{"compound": "C10H10Cl4MnN2", "space_group": "C2/c", "method": "r²SCAN+rVV10", "V_zz at the N nucleus [×10²¹ V/m²]": 1.64, "EFG asymmetry parameter η at the N site": 0.22, "unsigned quadrupole coupling constant (QCC) of N [MHz]": 0.808, "highest NQR transition frequency for N [MHz]": 0.650, "V_zz at the Mn nucleus [×10²¹ V/m²]": 1.68, "EFG asymmetry parameter η at the Mn site": 0.39}
{"compound": "Cs1 Ga2 I8 Tl1", "space_group": "P-3", "method": "r²SCAN+rVV10", "V_zz at the Ga nucleus [×10²¹ V/m²]": -0.65, "EFG asymmetry parameter η at the Ga site": 0.00, "unsigned quadrupole coupling constant (QCC) of Ga [MHz]": 2.70, "highest NQR transition frequency for Ga [MHz]": 1.35}
{"compound": "Ba3 Fe1 O9 Ta2", "space_group": "C2/m", "method": "r²SCAN+U", "V_zz at the Fe nucleus [×10²¹ V/m²]": 18.9, "EFG asymmetry parameter η at the Fe site": 0.11, "V_zz at the Ta nucleus [×10²¹ V/m²]": 3.29, "EFG asymmetry parameter η at the Ta site": 0.01, "unsigned quadrupole coupling constant (QCC) of Ta [MHz]": 252, "highest NQR transition frequency for Ta [MHz]": 54.0}
{"compound": "Ag1 Co1 La4", "space_group": "P21/m", "method": "DFT (r2SCAN)", "V_zz at the Co nucleus [×10²¹ V/m²]": 4.96, "EFG asymmetry parameter η at the Co site": 0.94, "unsigned quadrupole coupling constant (QCC) of Co [MHz]": 50.4, "highest NQR transition frequency for Co [MHz]": 9.77, "V_zz at the Ag nucleus [×10²¹ V/m²]": 6.65, "EFG asymmetry parameter η at the Ag site": 0.45}